r²SCAN run on Mn3CrGe (space group Cm) finished: electron occupation of the 4p subshell per germanium atom = 3.5, centroid of the occupied Ge 4p PDOS (EF = 0) = -4.01 eV